Simulation summary

When Pca2₁ HfO2 with 12.5% Yb on cation sites, compensated by vacancies on 3.12% of O sites (stress-free, Hf28Yb4O62 SQS supercell, one configuration) is calculated with r2SCAN+rVV10, the Yb effective coordination number is 6.7, the average length of bonds to Yb is 2.259 Å, the Hf effective coordination number is 6.5, the average length of bonds to Hf is 2.123 Å, the O effective coordination number is 3.4 and the average length of bonds to O is 2.135 Å.

We ran r2SCAN+rVV10 on ZrO2:Yb (12.5 cat%) in the monoclinic P21/c phase with compensating V_O on 3.12% of sites (stress-free, Zr28Yb4O62 SQS supercell, one configuration) and found that its Yb effective coordination number is 6.5, its average length of bonds to Yb is 2.233 Å, its Zr effective coordination number is 6.5, its average length of bonds to Zr is 2.136 Å, its O effective coordination number is 3.4 and its average length of bonds to O is 2.146 Å.

When polar orthorhombic (Pca21) Hf0.5Zr0.5O2 with Yb on 18.8% of the cation sites and compensating vacancies on 4.69% of the O sites (stress-free, one quasi-random Hf13Zr13Yb6O61 cell) is calculated with r2SCAN+rVV10 (remark: the polar phase is strongly distorted), the Yb effective coordination number is 6.7, the average length of bonds to Yb is 2.272 Å, the Hf effective coordination number is 6.5, the average length of bonds to Hf is 2.125 Å, the Zr effective coordination number is 6.5 and the average length of bonds to Zr is 2.136 Å.